Simulation summary

[r2SCAN meta-GGA] NiOsSb4 (P2/m): elastic shear modulus = 66 GPa, modulus of elasticity = 165 GPa
[r2SCAN meta-GGA] GdCoIn₅ (P4/mmm): elastic shear modulus = 41 GPa, modulus of elasticity = 104 GPa
[r2SCAN meta-GGA] ZrNbGe (I4/mmm): elastic shear modulus = 68 GPa, modulus of elasticity = 177 GPa
[r2SCAN meta-GGA] Cu₂CdGeTe₂Se₂ (Fmm2): elastic shear modulus = 23 GPa, modulus of elasticity = 61 GPa
[r2SCAN meta-GGA] Cr₃CN (Cmcm): elastic shear modulus = 113 GPa, modulus of elasticity = 280 GPa
[r2SCAN+rVV10] PrAgAsP (P2₁/m): elastic shear modulus = 46 GPa, modulus of elasticity = 115 GPa
[r2SCAN+rVV10] B20 RuGe: elastic shear modulus = 93 GPa, modulus of elasticity = 242 GPa
[r2SCAN meta-GGA] NiIrSi (F4̄3m): elastic shear modulus = 87 GPa, modulus of elasticity = 233 GPa
[r2SCAN meta-GGA] Mn2TiSe4 (Cm): elastic shear modulus = 28 GPa, modulus of elasticity = 71 GPa
[r2SCAN+rVV10] ReC₄O₄Cl (P2₁/c): elastic shear modulus = 8 GPa, modulus of elasticity = 21 GPa
[r2SCAN meta-GGA] Zr9C4O2 (P-3c1): elastic shear modulus = 79 GPa, modulus of elasticity = 206 GPa
[r2SCAN meta-GGA] YWN₂ (C2/m): elastic shear modulus = 151 GPa, modulus of elasticity = 379 GPa